[PET-OMat-S (machine-learned potential)] orthorhombic Ti₂Nb₂NiAl₇ [Imm2]: minimum optical phonon frequency ω_min at the Γ point (imaginary modes negative) = 86.82 cm^-1
[PET-OMAD-S (machine-learned potential)] hexagonal K₂In [P6/mmm]: minimum optical phonon frequency ω_min at the Γ point (imaginary modes negative) = 41.52 cm^-1
[MACE-MPA-0 (machine-learned potential)] tetragonal PbAl₂ZrO₆ [P4/mmm]: minimum optical phonon frequency ω_min at the Γ point (imaginary modes negative) = -225.9 cm^-1
[DFT (PBEsol)] Ru4AuGa5 [P4/mmm]: minimum optical phonon frequency ω_min at the Γ point (imaginary modes negative) = 42.58 cm^-1